First-principles data

When an N atom (in C8H20N2OTa; bonded to C and Ta; accepting an H bond from O) of the adsorbed product of the step O-Ta(NtBu)(NEt2)2* + H2O → O-Ta(NtBu)(NEt2)(OH)* + HNEt2 (earlier: Ta(NtBu)(NEt2)3 binds at O-H and loses NEt2 as HNEt2) on hydroxylated hexagonal La2O3(0001), with 10.0 OH per nm² (coverage 0.83 per nm²) is calculated with r2SCAN+rVV10 (remark: one of several forms of this termination; the surface is metastable, as it has a lower form; the product may have lower forms), the bond length d(N-C) is 1.44 Å, the bond length d(N-Ta) is 1.82 Å, the H···A hydrogen-bond length (accepted from O) is 2.03 Å and the vertical position with respect to the top non-H surface atom prior to adsorption is 2.3 Å.